crystal & space group & theory & result \\
\hline
LaMg5Ir2 & Immm & r2SCAN & ρλ along the worst axis 21.9 ×10⁻¹⁶ Ω m² \\
BaNa2Se4V & No. 121 & r2SCAN+rVV10 & ρλ along the worst axis 220 ×10⁻¹⁶ Ω m²; degree of transport spin polarisation 100 % \\
CoIrPd & No. 59 & r2SCAN & ρλ along the worst axis 11.8 ×10⁻¹⁶ Ω m²; degree of transport spin polarisation 10 % \\
BaZn11 & No. 141 & r2SCAN & ρλ along the worst axis 29.7 ×10⁻¹⁶ Ω m² \\
Cu2O5Sr2 & No. 55 & r2SCAN & ρλ along the worst axis 125 ×10⁻¹⁶ Ω m² \\
EuOsO4 & P-1 & r2SCAN & ρλ along the worst axis 172 ×10⁻¹⁶ Ω m²; degree of transport spin polarisation 68 % \\
Ag5HgO6Sb & No. 163 & r2SCAN & ρλ along the worst axis 712 ×10⁻¹⁶ Ω m² \\
ZrBi3 & Cmcm & r2SCAN+rVV10 & ρλ along the worst axis 27.7 ×10⁻¹⁶ Ω m² \\
Nb2Cr3Mn & P63/mmc & r2SCAN & ρλ along the worst axis 28.0 ×10⁻¹⁶ Ω m² \\
CaSc5 & No. 8 & r2SCAN & ρλ along the worst axis 139 ×10⁻¹⁶ Ω m² \\
Co8W & No. 139 & r2SCAN & ρλ along the worst axis 11.4 ×10⁻¹⁶ Ω m²; degree of transport spin polarisation -15 % \\
AgAs2Nd & No. 62 & r2SCAN & ρλ along the worst axis 579 ×10⁻¹⁶ Ω m² \\
Bi2MgRh2 & No. 59 & r2SCAN & ρλ along the worst axis 30.3 ×10⁻¹⁶ Ω m²; degree of transport spin polarisation 15 % \\
Cr5Se6Te2 & No. 12 & r2SCAN & ρλ along the worst axis 64.6 ×10⁻¹⁶ Ω m²; degree of transport spin polarisation 77 % \\
AlCuZr & No. 44 & r2SCAN & ρλ along the worst axis 24.2 ×10⁻¹⁶ Ω m² \\
Ag4CaIn2Zn & No. 166 & r2SCAN & ρλ along the worst axis 15.6 ×10⁻¹⁶ Ω m² \\
Al2MnTi & No. 63 & r2SCAN & ρλ along the worst axis 51.9 ×10⁻¹⁶ Ω m²; degree of transport spin polarisation 23 % \\
NiPt5Se12 & C2/m & r2SCAN+rVV10 & ρλ along the worst axis 289 ×10⁻¹⁶ Ω m² \\
Ni3S3SeV & No. 160 & r2SCAN & ρλ along the worst axis 67.1 ×10⁻¹⁶ Ω m²; degree of transport spin polarisation -66 % \\
La3Mg7Sn4 & No. 12 & r2SCAN & ρλ along the worst axis 65.2 ×10⁻¹⁶ Ω m² \\
Ca3N6Nb2Ta & No. 12 & r2SCAN & ρλ along the worst axis 22.5 ×10⁻¹⁶ Ω m² \\
Ca2RhSi2 & No. 12 & r2SCAN & ρλ along the worst axis 57.8 ×10⁻¹⁶ Ω m² \\
Y6GeAs3S2 & C2/m & r2SCAN & ρλ along the worst axis 47.2 ×10⁻¹⁶ Ω m² \\
GeHfNi2 & No. 194 & r2SCAN & ρλ along the worst axis 19.9 ×10⁻¹⁶ Ω m² \\